Within r²SCAN, an O atom (bonded to 1 In, 1 Ga and 1 Zn; 2.50 Å from the defect) at interstitial H (charge -1; as a hydroxyl; nearest metals Ga at 2.4 Å, In at 2.6 Å, Ga at 2.7 Å, Ga at 2.9 Å and Zn at 3.1 Å) in a-InGaZnO4 (cooling rate 3 K/ps) (remark: not checked against measurements; a learned potential made the glass; metals trap two of the electrons, and in HSE06 such forms are almost never as stable as charge +1; without the cell's charged background, about 0.2 eV higher per unit of positive charge; with the core hole its sign may differ) is found to have an O 1s BE shift (initial state only) vs. mean O BE of the defect-free film of -0.13 eV and an O 1s binding energy shift without final-state effects, relative to the same atom in the absence of the defect of -0.40 eV. The reaction [C2H6N]* + MoO2Cl2 → Cl* + [C2H6N]MoO2Cl at a full inhibitor layer of (dimethylamino)trimethylsilane (bound by SiMe3(NMe2) → SiC3H9* + C2H6N*; 0.7 per nm²) on dried amorphous SiO2, with strained, exposed Si and 1.4 free OH per nm² (1.45 nm² cell) was studied in r2SCAN+rVV10 (remark: one patch of a glass that a learned potential made; the slab has a lower form), where its interatomic distance between the reacting molybdenum and nitrogen atoms at the transition state equals 2.01 angstrom, its interatomic distance between the reacting chlorine and silicon atoms at the transition state equals 2.15 angstrom, its interatomic distance between the reacting molybdenum and chlorine atoms at the transition state equals 2.77 angstrom and its interatomic distance between the reacting nitrogen and silicon atoms at the transition state equals 2.66 angstrom. Within r2SCAN-D4//ωB97X-D3(BJ), the gas-phase dissociation GeH2Et2 → GeHEt2 + H (remark: not checked against measurements) is found to have a bond dissociation energy at 0 K of 3.48 eV. Within r²SCAN, the Σ5 (310)[001] symmetric tilt grain boundary in fluorite CoSi2 (remark: a lower structure may exist) is found to have a nearest-neighbor Co-Co distance (shortest) of 2.49 angstrom, a shortest Co–Si interatomic distance of 2.18 angstrom and a nearest-neighbor Si-Si distance (shortest) of 2.38 angstrom. the gas-phase reaction CH3NCO → CH3N + CO was studied in a collision-limit estimate on ωB97M-V//PBE0-D3(BJ) with Lindemann falloff (remark: not checked against measurements; the products need a change of spin), where its log10(k_max / s⁻¹) at 300 °C in 100 Pa N2, with k_max an upper bound on the rate constant equals -12.1. Within r²SCAN, a Zn atom (bonded to 4 O; 2.33 Å from the defect) at interstitial H (charge -1; as H on metal; nearest metals Zn at 1.6 Å, In at 2.0 Å, Zn at 2.3 Å, Zn at 2.8 Å and In at 3.3 Å) in a-In-Zn-O (cation ratio In:Zn = 1:2) (remark: not checked against measurements; a learned potential made the glass; usually not the lowest form at this charge; without the cell's charged background, about 0.2 eV higher per unit of positive charge; with the core hole its sign may differ) is found to have a Zn 1s BE shift (initial state only) vs. mean Zn BE of the defect-free film of -0.29 eV and a Zn 1s binding energy shift without final-state effects, relative to the same atom in the absence of the defect of -0.15 eV. Within HSE06 on r2SCAN+rVV10 geometries, monoclinic Hf0.5Zr0.5O2 (P21/c) (on a (011) polar-phase template at -2% epitaxial strain, in its own energetically favored orientation, one Hf16Zr16O64 quasirandom configuration) (remark: not checked against measurements) is found to have a calculated band-gap energy of 5.61 eV. Within transition-state theory on rev-vdW-DF2//r2SCAN+rVV10, the reaction O-H* + MoO2Br2 → O-MoO2Br* + HBr at a full inhibitor layer of acetic acid (bound by AcOH + OH* → C2H3O2* + H2O; 5.4 per nm²) on amorphous Al2O3 with 7.2 OH per nm² (1.11 nm² cell, gas at 10 Pa) (remark: not checked against measurements; one patch of a glass that a learned potential made; the reference layer relaxed to a lower form; the slab has a lower form; with estimated vibrations) is found to have an Arrhenius parameter Ea for the rate constant from the adsorbed state at 400 °C of 1.79 eV, a log10 of the first-order rate constant for reaction of the adsorbed species, in s⁻¹, at 400 °C of -0.2 and a log10 of the reactive uptake coefficient at 400 °C of -12.5. diffusion of the interstitial H along the Σ3 (111)[1-10] symmetric tilt grain boundary in CsCl-type NiAl was studied in RPBE (remark: not checked against measurements), where its [1-10] migration barrier equals 0.77 eV, its [11-2] migration barrier equals 0.77 eV, its lowest-direction migration energy relative to bulk equals 0.27 eV and its migration barrier in the easiest direction minus the bulk's, plus the segregation energy equals -0.33 eV. a lone Cu ad-atom on Al(110) was studied in transition-state theory on RPBE with r2SCAN+rVV10's prefactor (remark: the same calculation in r2SCAN+rVV10 missed its lab check on barriers; the adatom is metastable, as it's lower once it enters or rearranges the surface), where its surface-diffusion hop rate per path, second-lowest-barrier direction, 25 °C equals 1.4e-05 s⁻¹, its surface-diffusion hop rate per path, second-lowest-barrier direction, 100 °C equals 0.045 s⁻¹, its surface-diffusion hop rate per path, second-lowest-barrier direction, 250 °C equals 460 s⁻¹ and its surface-diffusion hop rate per path, second-lowest-barrier direction, 400 °C equals 77000 s⁻¹. The reaction [C2HN3]H* + RuO4 → [C2HN3]ORuO2(OH)* at a full inhibitor layer of 1,2,4-triazole (bound by triazole → C2H2N3* + ½ H2; 5.4 per nm²) on bare Cu(111) (1.48 nm² cell) was studied in r2SCAN+rVV10 (remark: not checked against measurements; from a constrained structure, not a true saddle), where its transition-state energy referenced to the reactants at infinite separation equals 0.77 eV and its activation barrier from the adsorbed state equals 1.26 eV. Within RPBE//rev-vdW-DF2, splitting of chemisorbed CCHC into adsorbed CCC and a hydrogen adatom on Al-terminated Al3Ti(110) is found to have an activation barrier relative to the adsorbed reactant of 1.50 eV. wurtzite GaN with Lu on 33.3% of the cation sites (stress-free, one quasi-random Ga32Lu16N48 cell) was studied in HSE06 on r2SCAN+rVV10 geometries (remark: this method missed its lab check), where its calculated band-gap energy (counting any defect levels) equals 3.22 eV. An O atom (bonded to 2 In and 1 Zn; 3.76 Å from the defect) at an O vacancy holding two H (charge +2; as one H on metal and a hydroxyl; the missing O was bonded to 4 In; nearest metals In at 1.9 Å, In at 2.2 Å, In at 2.3 Å, In at 2.3 Å and Zn at 3.5 Å) in a-In-Zn-O (cation ratio In:Zn = 1:1) was studied in HSE06 on r2SCAN geometries (remark: such values missed their lab check; a learned potential made the glass), where its ¹⁷O quadrupolar coupling constant C_Q equals -3.26 MHz. Within ωB97M-V//ωB97X-D3(BJ), the gas-phase dissociative ionization e⁻ + MgMe(NH2) → MgMe + NH2⁺ + 2 e⁻ (remark: not checked against measurements) is found to have a 0 K thermochemical threshold energy of 14.78 eV. Within r2SCAN+rVV10, BH3 adsorbed on Ru(0001) bearing a monolayer H overlayer in fcc hollows (coverage 0.99 × 10¹⁴ cm⁻², molecular state) (remark: not checked against measurements; counts from the monomer, though the vapour can be largely dimers; a bond of the surface opens) is found to have a ΔE_ads (negative means binding) of -1.66 eV. interstitial O in amorphous In-Ga-Zn oxide (In:Ga:Zn = 1:3:6) (at a site where it rests at charge 0 as a peroxide ion, with O bonded to Ga at 1.92 Å, Zn at 2.23 Å, and O bonded to Ga at 1.92 Å, Ga at 1.94 Å) was studied in HSE06 (remark: a learned potential made the glass; not checked against measurements, and a related check on crystals missed; the RPA puts such levels lower in energy; one site in one model), where its Ec − ε(0/2-) equals 1.25 eV. Within scalar-relativistic Hartree-Fock, an isolated Ne⁰–Te⁰ atom pair (energies in the center-of-mass system, collision at zero impact parameter, lowest state found) (remark: not checked against measurements) is found to have a r_min(E = 1 eV) of 2.350 angstrom, a r_min(E = 3 eV) of 1.970 angstrom, a r_min(E = 10 eV) of 1.520 angstrom, a r_min(E = 30 eV) of 1.242 angstrom, a r_min(E = 100 eV) of 0.980 angstrom and a r_min(E = 300 eV) of 0.742 angstrom. Within PBE0-D3(BJ)//ωB97X-D3(BJ), the gas-phase ion-pair formation e⁻ + HfCpMe3 → HfCpMe2⁺ + CH3⁻ + e⁻ (remark: not checked against measurements) is found to have a 0 K thermochemical threshold energy of 9.25 eV. A Zn atom (with a share of the trapped electrons; neighbours O at 1.97, 1.99 and 2.00 Å; nearest metal Zn at 2.61 Å; 2.11 Å from the defect) at an O vacancy (charge 0; the missing O was bonded to 4 Zn; nearest metals Zn at 1.4 Å, Zn at 1.7 Å, Zn at 2.1 Å, Zn at 2.5 Å and Zn at 3.6 Å) in amorphous In-Zn oxide (In:Zn = 1:5) was studied in r²SCAN (remark: not checked against measurements; a learned potential made the glass; with the core hole its sign may differ), where its Zn 1s BE shift (initial state only) vs. mean Zn BE of the defect-free film equals 0.81 eV and its Zn 1s binding energy shift without final-state effects, relative to the same atom in the absence of the defect equals 0.73 eV. the gas-phase dissociative ionization e⁻ + GeMe3(CH2Ph) → GeMe3 + CH2Ph⁺ + 2 e⁻ was studied in ωB97M-V//ωB97X-D3(BJ) (remark: not checked against measurements), where its 0 K thermochemical threshold energy equals 10.15 eV. the Σ3 (55-7)/(-1-13)[1-10] asymmetric tilt grain boundary in fcc Rh was studied in LAK + Landauer transport (remark: the same calculation in r2SCAN missed its lab check), where its Sharvin-corrected specific resistance equals 0.339 fΩ m², its average reflection probability R for electrons incident from the (55-7) grain equals 42.6 %, its average reflection probability R for electrons incident from the (-1-13) grain equals 45.5 % and its Landauer conductance per unit area equals 1.299 ×10¹⁵ S/m². One impact of a neutral 6.8 eV Xe atom on clean Pt(111) surface (incident at 30° from the normal, on a line that passes 0.41 Å from Pt at the top and 0.81 Å from Pt 2.3 Å below the top, slab at 0 K, at the moment of the greatest force on the projectile) was studied in PBEsol on r2SCAN geometries (remark: not checked against measurements; one trajectory, not a mean), where its potential energy change ΔE_pot from the resting slab and far-off projectile equals 3.77 eV. Within scalar-relativistic r2SCAN, an isolated S⁰–Ag⁰ atom pair (lowest state found, referenced to the free atoms) (remark: not checked against measurements) is found to have a pair interaction energy at an interatomic distance of 2 Å of -1.877 eV and a pair interaction energy at an interatomic distance of 2.2 Å of -2.418 eV. The reaction C=C + H2O → C(OH)-CH of one molecule with one C=C bond in hydrogen-containing amorphous carbon (36 at.% H, cell formula C96H54) (at one 1.34 Å bond picked as typical, with the attacked C bonded to 1 H and 2 C, and the double bond's other C to 1 H and 2 C at angles of 119° and 121° to the bond) was studied in rev-vdW-DF2 on r2SCAN+rVV10 geometries (remark: not checked against measurements; the glass is a bond-switching model), where its energy of the molecular precursor state relative to the gas-phase molecule plus the empty glass equals 0.19 eV. Within PBEsol on HSE06 geometries, a phosphorus–gallium divacancy (V_P–V_Ga) in GaP (charge -1, spin 1/2, about Cs symmetry, nucleus: P with 4 Ga at 2.33 to 2.38 Å, 2.33 Å from the atom with the most spin, mean of 2 alike) (remark: this charge is never the stable one) is found to have a spin density integrated over the atom's Voronoi cell of 0.031 electrons. Within PBE0-D3(BJ)/SMD//B3LYP-D4, Ge–O bond cleavage in GeCl2(OH)-OGeH3 (a cluster model of GeO2) by HF in aqueous solution (3 additional explicit H₂O, etchant at 1 mol L⁻¹, associative reaction path) (remark: this method missed its lab check; the change with temperature is unreliable; the vibrations don't confirm a saddle) is found to have a log10(k_Eyring/s⁻¹) per bond at 80 °C with 1 mol/L etchant of 5.2. dissociative electron attachment to gas-phase MgCl yielding Cl⁻ and Mg was studied in CCSD(T)//ωB97X-D3(BJ) (remark: not checked against measurements), where its 0 K thermochemical threshold energy equals -0.33 eV. Within ωB97M-V//ωB97X-D3(BJ), the gas-phase ion-pair formation e⁻ + CoOBr2 → CoBr2⁺ + O⁻ + e⁻ (remark: not checked against measurements; unsure, as CCSD(T) disagrees; a ground state's spin is unsure) is found to have a 0 K thermochemical threshold energy of 10.35 eV. Within PBE0-D3(BJ)/SMD//B3LYP-D4, the aqueous cleavage of the Si-Si bond of Si(SiH3)F2-SiH3 (a cluster model of silicon) by OH⁻ with N(CH3)4⁺ (3 further explicit waters, etchant at 1 mol/L, its parts already together, associative path) (remark: this method missed its lab check; in ωB97M-V/SMD it lies below a neighboring minimum, so is no barrier from that side) is found to have a ΔG_TS1 vs. isolated reactants (Si–O bond making plus 2 H transfers, T = 25 °C) of 21.3 kJ/mol. CH3* → CH2* + H* on Si-terminated HfSi(210) (b < c < a) was studied in harmonic transition-state theory on RPBE//rev-vdW-DF2, where its 200 °C forward rate constant, log10(k/s⁻¹) equals 5.0, its 300 °C forward rate constant, log10(k/s⁻¹) equals 6.4, its 400 °C forward rate constant, log10(k/s⁻¹) equals 7.4 and its log10 of the reverse rate coefficient in s⁻¹ per surface site at 300 °C, for unit coverages of the reacting species equals 4.9. Within r²SCAN, GaN (space group P63mc) (hexagonal wurtzite, hydrostatic pressure held at 4 GPa, shear in the (0001)[1-100] system, other stresses kept at their hydrostatic values, stress and strain zeroed after pressurization) (remark: not checked against measurements) is found to have a theoretical shear strength at the first true-stress peak of 21.1 GPa and a shear strain (engineering) at peak stress of 33 %.